Calculated properties

formula; case; functional; remark; result
the Σ9 (552)/(-1-12)[1-10] asymmetric tilt grain boundary in CsCl-type RhAl; -; LAK + Landauer transport; the same calculation in r2SCAN missed its lab check on pure metals' clean boundaries; "specific resistance 4.19 fΩ m²; mean electron reflection probability (incident from the (552) grain) 62.6 %; mean electron reflection probability (incident from the (-1-12) grain) 63.6 %; Landauer conductance per area 0.1507 ×10¹⁵ S/m²"
the fcc Ir(111) / 1 atomic plane of bcc Ta(110) / fcc Ir(111) junction; listed from the bottom up, matched at 6:5:6 surface cells, strained by up to 0.9%, each crystal's close-packed rows turned from the last one's by 19° then 19°, the two leads aligned; LAK + Landauer transport; "the same calculation in r2SCAN missed its lab check on sharp joins of pure metals; an idealized interface"; "specific resistance 1.05 fΩ m²; mean electron reflection probability 66.2 %; Landauer conductance per area 0.6285 ×10¹⁵ S/m²"
Σ3 (11-1)/(-1-15)[1-10] asymmetric tilt grain boundary in rock-salt HfN; -; LAK + Landauer transport; the same calculation in r2SCAN missed its lab check on pure metals' clean boundaries; "specific resistance 1.88 fΩ m²; mean electron reflection probability (incident from the (11-1) grain) 69.3 %; mean electron reflection probability (incident from the (-1-15) grain) 66.9 %; Landauer conductance per area 0.3624 ×10¹⁵ S/m²"
rock-salt ZrN(001) / bcc Mo(110) junction; stack order bottom → top, 4:6 coincidence-lattice match, strained by at most 1.5%, twist angle 11° between consecutive crystals' close-packed rows; LAK + Landauer transport; "the same calculation in r2SCAN missed its lab check on sharp joins of pure metals; an idealized interface"; "specific resistance 1.96 fΩ m²; mean electron reflection probability (incident from the lower ZrN) 67.2 %; mean electron reflection probability (incident from the upper Mo) 68.8 %; Landauer conductance per area 0.3469 ×10¹⁵ S/m²"
asymmetric 44.4° grain boundary (1 -11 5)/(-1 -1 1) (Σ21) in CsCl-type NiAl; -; PBEsol + Landauer transport; the same calculation in r2SCAN missed its lab check on pure metals' clean boundaries; "specific resistance 0.713 fΩ m²; mean electron reflection probability (incident from the (1 -11 5) grain) 41.1 %; mean electron reflection probability (incident from the (-1 -1 1) grain) 44.6 %; Landauer conductance per area 0.6010 ×10¹⁵ S/m²"
(1 0 0) antiphase boundary with Ir excess and displacement vector 1/2[1 -1 1] in CsCl-structured IrAl; -; LAK + Landauer transport; the same calculation in r2SCAN missed its lab check on pure metals' clean boundaries; "specific resistance 17.8 fΩ m²; mean electron reflection probability 83.9 %; Landauer conductance per area 0.04715 ×10¹⁵ S/m²"
the asymmetric 39° grain boundary (2 -1 2)/(3 -7 14) in C11b WSi2; -; r2SCAN + Landauer transport; "this method missed its lab check on pure metals' clean boundaries; a lower structure may exist; sensitive to the cell, as the crystal has few channels"; "specific resistance 13.5 fΩ m²; mean electron reflection probability (incident from the (2 -1 2) grain) 65.6 %; mean electron reflection probability (incident from the (3 -7 14) grain) 67.7 %; Landauer conductance per area 0.04937 ×10¹⁵ S/m²"
asymmetric 41.0° grain boundary (1 -11 7)/(3 -3 1) (Σ57) in fluorite NiSi2; -; LAK + Landauer transport; the same calculation in r2SCAN missed its lab check on pure metals' clean boundaries; "specific resistance 4.21 fΩ m²; mean electron reflection probability (incident from the (1 -11 7) grain) 68.6 %; mean electron reflection probability (incident from the (3 -3 1) grain) 69.3 %; Landauer conductance per area 0.1639 ×10¹⁵ S/m²"